## surface reaction CH3CC_ads → CH2CC_ads + H_ads on single-crystal Cu(111)
RPBE//rev-vdW-DF2 results
activation barrier from the adsorbed reactant: 1.70 eV

## methylated a-SiO2 (SiOCH model) with 2.8 Si-CH3 and 1.4 OH per nm², dicarbonyl(cyclopentadienyl)(ethyl)ruthenium adsorbed on a full inhibitor layer of (dimethylamino)trimethylsilane (bound by SiMe3(NMe2) + H* → SiC3H9* + C2H7N; 0.7 per nm²), 10 Pa gas pressure, 1.45 nm² cell
transition-state theory on HSE06-D3(BJ)//r2SCAN+rVV10 results
remark: not checked against measurements; one patch of a glass that a learned potential made; the slab may have a lower form; with estimated vibrations
log10 of the equilibrium fractional coverage by the intact molecule, ignoring reactions (250 °C): -8.1

## hydroxylated (-111) surface of monoclinic ZrO2, with 4.5 bridging OH groups per nm², reaction O-[C3H9Si]* + MoO2Cl2 → O-MoO2Cl* + [C3H9Si]Cl at a full inhibitor layer of (dimethylamino)trimethylsilane (bound by SiMe3(NMe2) + H* → SiC3H9* + C2H7N; 3.0 per nm²), surface cell area 1.33 nm²
optB88-vdW//r2SCAN+rVV10 results
remark: not checked against measurements; the top may be a constrained point on the way into the layer
transition-state energy (relative to the separated reactants): 0.65 eV

## interstitial C at the Σ9 (221)[1-10] symmetric tilt grain boundary in fluorite CoSi2, 1 solute atom per 1.27 nm²
RPBE results
remark: not checked against measurements
Rice-Wang change in the work of separation per solute atom (negative if embrittling) (solute at its most stable site on either fracture surface): -0.84 eV

## bare molybdenum(110), reaction Ta(NMe2)5 → TaC8H24N4* + C2H6N* (Ta(NMe2)5 = pentakis(dimethylamido)tantalum), 10 Pa gas pressure, 1.12 nm² cell
transition-state theory on optB88-vdW//r2SCAN+rVV10 results
remark: r2SCAN+rVV10 missed its lab check on sticking probabilities; the adsorbed molecule has a nearly broken bond; the saddle may be that of another motion; with estimated vibrations
log10 of the rate constant of the reaction from the adsorbed state in s⁻¹ (250 °C): 5.2

## gaseous MoO(Me-amd)2, name: bis(N,N'-dimethylacetamidinato)oxomolybdenum
B2GP-PLYP-D3(BJ)//ωB97X-D3(BJ) results
remark: not checked against measurements; the ion is at best metastable
anion vertical detachment energy: 0.26 eV

## the gas-phase dissociation TiF → Ti + F
ωB97M-V//ωB97X-D3(BJ) results
remark: not checked against measurements; a ground state's spin is unsure
bond dissociation energy at 0 K: 5.74 eV

## gas-phase reaction SeH2 + H2O → SeH(OH) + H2
ωB97M-V//PBE0-D3(BJ) results
remark: not checked against measurements
reaction enthalpy at 298 K: 128.0 kJ/mol
Gibbs energy of reaction at 298 K and 1 bar: 132 kJ/mol
Gibbs energy of reaction at 500 K and 1 bar: 135 kJ/mol
Gibbs energy of reaction at 700 K and 1 bar: 136 kJ/mol

## polar orthorhombic (Pca21) HfO2 with Sr on 6.25% of the cation sites and compensating vacancies on 3.12% of the O sites, (111) film at -2% biaxial strain, one quasi-random Hf30Sr2O62 cell, single domain, axis 1 the long one and 3 along the polarization as counted from fluorite
PBEsol results
remark: not checked against measurements
elastic constant C44: 82 GPa
elastic constant C55: 76 GPa
elastic constant C66: 101 GPa

## gaseous SnF(NH2)2, name: diamidofluorotin
binary-encounter-Bethe (BEB) theory on Hartree-Fock orbitals with an ωB97M-V threshold results
remark: not checked against measurements
peak total electron-impact ionization cross section: 9.28 Å²
electron energy at the peak of the ionization cross section: 80 eV

## gas-phase DEA reaction SiH2BrI + e⁻ → SiHBrI⁻ + H
B2GP-PLYP-D3(BJ)//ωB97X-D3(BJ) results
remark: not checked against measurements
thermochemical threshold energy at 0 K: 1.05 eV

## bare TiN(100) versus amorphous SiO2 with 4.1 OH per nm², initial uptake of MoOCl4 after the inhibitor butanal (100 Pa; a full layer wherever it stays), precursor at 10 Pa
transition-state theory on r2SCAN+rVV10 (no better than guessing on published processes) results
remark: this method missed its lab check on sticking probabilities; first steps on ideal surfaces, not a film's selectivity; one patch of a glass that a learned potential made; the limits are for a further step that takes 1 s or no time; the slab has a lower form; this approach missed its lab check on selectivity
lower limit of log10 of the uptake rate on TiN(100) over that on SiO2 (250 °C): -6.3
lower limit of log10 of the uptake rate on TiN(100) over that on SiO2 (400 °C): -8.3
lower limit of log10 of the uptake rate on TiN(100) over that on SiO2 (550 °C): -9.4
upper limit of log10 of the uptake rate on TiN(100) over that on SiO2 (250 °C): 1.2
upper limit of log10 of the uptake rate on TiN(100) over that on SiO2 (400 °C): 1.8
upper limit of log10 of the uptake rate on TiN(100) over that on SiO2 (550 °C): 2.2

## amorphous In-Ga-Zn oxide (In:Ga:Zn = 10:1:1), In atom (bonded to 5 O; to 6 O without the defect; 2.51 Å from the defect) at an O vacancy (charge +2; the missing O was bonded to 4 In; nearest metals In at 2.2 Å, In at 2.5 Å, In at 2.6 Å, In at 2.6 Å and In at 3.7 Å)
r2SCAN results
remark: not checked against measurements; a learned potential made the glass; without the cell's charged background, about 0.2 eV higher per unit of positive charge; with the core hole its sign may differ
initial-state In 1s binding-energy shift (relative to its element's mean in the defect-free film): 0.26 eV
initial-state In 1s binding-energy shift (relative to the same atom without the defect): 0.27 eV

## amorphous InGaZnO4 of low density (5.24 g/cm³), O atom (bonded to 1 In, 1 Ga and 1 Zn; 2.07 Å from the defect) at an O vacancy holding two H (charge +2; as one H on metal and a hydroxyl; the missing O was bonded to 2 Ga and 2 Zn; nearest metals Ga at 1.8 Å, Ga at 1.9 Å, Zn at 2.6 Å, Zn at 3.4 Å and Zn at 3.6 Å)
r2SCAN results
remark: not checked against measurements; a learned potential made the glass; includes a lasting rearrangement of the glass; without the cell's charged background, about 0.2 eV higher per unit of positive charge; with the core hole its sign may differ
initial-state O 1s binding-energy shift (relative to its element's mean in the defect-free film): -0.31 eV
initial-state O 1s binding-energy shift (relative to the same atom without the defect): 0.03 eV

## gaseous MoCl3(NMe2), name: trichloro(dimethylamido)molybdenum
ωB97M-V//ωB97X-D3(BJ) results
remark: not checked against measurements
vertical ionization energy: 7.96 eV
adiabatic ionization energy: 7.64 eV
vertical electron affinity: 1.46 eV
adiabatic electron affinity: 2.27 eV
anion vertical detachment energy: 3.18 eV

## amorphous In-Ga-Zn-O (In:Ga:Zn = 1:4:1), Ga atom (neighbours O at 1.83, 1.85, 1.85 and 1.86 Å; nearest metal Ga at 3.12 Å; 4.41 Å from the defect) at an O vacancy (charge +1; the missing O was bonded to 1 In and 2 Ga; nearest metals Ga at 1.7 Å, Ga at 2.2 Å, In at 2.5 Å, Ga at 3.1 Å and Ga at 3.4 Å)
LAK on r2SCAN geometries results
remark: not checked against measurements; a learned potential made the glass; the isotropic part lacks core polarization; this form is never the stable one in HSE06
isotropic ⁶⁹Ga hyperfine coupling: 48.9 MHz
principal ⁶⁹Ga hyperfine value (smallest in size): 45.6 MHz
principal ⁶⁹Ga hyperfine value (middle in size): 46.0 MHz
principal ⁶⁹Ga hyperfine value (largest in size): 55.1 MHz

## HfO2 (Pca2₁) doped with Si at 6.25% of the cation sublattice, (001) thin film, in-plane biaxial strain -3%, one Hf30Si2O64 quasirandom supercell, homogeneous ferroelectric switching along the Pbcm path in which O²⁻ penetrates the cation planes
r2SCAN results
remark: not checked against measurements
switching barrier: 156.9 meV per formula unit
energy of the reversed state relative to the start, with the dopants left in place: 0.3 meV per formula unit
spontaneous polarization (half the charge switched along c): 73.7 μC/cm²

## amorphous In-Ga-Zn-O (In:Ga:Zn = 2:1:2), O atom (bonded to 1 In, 1 Ga and 2 Zn at 1.87 to 2.15 Å), defect-free, melt-quenched sample 4
r2SCAN results
remark: such values missed their lab check; a learned potential made the glass
quadrupole coupling C_Q of ¹⁷O: -1.54 MHz
field-gradient asymmetry η: 0.55

## (110) surface of ZnF2, reaction ZnH* + F* → Zn vacancy + ZnHF(g) at a top Zn atom (originally bonded to 5 F), 1.65 nm² supercell
rev-vdW-DF2//r2SCAN+rVV10 results
remark: not checked against measurements; a state may be metastable
desorption energy of the etch product: 2.15 eV

## a Ga vacancy with added 2 H near the interface of amorphous Al2O3 on amorphous InGa3Zn2O8, 2.2 Å into the amorphous InGa3Zn2O8 from interface 1
HSE06 results
remark: one site in one model
net spin moment (charge state +3): 2 μB
largest Hirshfeld spin of one atom, on O (charge state +3): 0.96 μB

## CH2OH on Si-terminated TaSi2(10-12)
optB88-vdW//rev-vdW-DF2 results
remark: the same calculation in rev-vdW-DF2 missed its lab check
formation energy (against CH4(g), H2O(g) and H2(g)): 0.57 eV

## Ni/Si-terminated NiSi(111) with one Ni atom 0.5 Å below the surface replaced by Ga, c > a > b cell setting
rev-vdW-DF2 results
remark: this method missed its lab check on pure metals; a host atom moved far off its site
substitution energy (Ga taken from gaseous GaH3 minus 3/2 H2, Ni returned to ferromagnetic solid Ni): -0.99 eV
segregation energy (from the like site 4.0 Å deep, negative if this site is favored): -1.83 eV

## amorphous In-Ga-Zn-O (In:Ga:Zn = 2:2:1), In atom (bonded to 5 O; to 4 O without the defect; 2.86 Å from the defect) at interstitial H (charge -1; as a hydroxyl; nearest metals Ga at 2.3 Å, Ga at 2.8 Å, In at 2.9 Å, Zn at 2.9 Å and In at 3.3 Å)
LAK on r2SCAN geometries results
remark: such values missed their lab check, which had only other elements; a learned potential made the glass; metals trap two of the electrons, and in HSE06 such forms are almost never as stable as charge +1; includes a lasting rearrangement of the glass
quadrupole coupling C_Q of ¹¹⁵In: -212 MHz

## polar tetragonal (P4mm) BaTiO3(001) slab between the (001) faces of two short-circuited gold electrodes, 17 cation planes thick, ending in TiO2, fcc Au strained to fit the film, abrupt single-domain model, planes counted from the interface that the polarization points away from
r2SCAN+rVV10 results
remark: not checked against measurements
density of states at the Fermi level in cation plane 13: 0.91 per eV per cation
density of states at the Fermi level in cation plane 14: 0.011 per eV per cation
density of states at the Fermi level in cation plane 15: 0.73 per eV per cation
density of states at the Fermi level in cation plane 16: 0.0086 per eV per cation
density of states at the Fermi level in cation plane 17: 0.29 per eV per cation